{"formula": "K2MnVCl6", "sg": "P21/c", "xc": "r2SCAN+U", "calculated band gap [eV]": 2.68}
{"formula": "Na4Ag3Cl8", "sg": "C2/m, monoclinic", "xc": "HSE06", "calculated band gap [eV]": 0.00}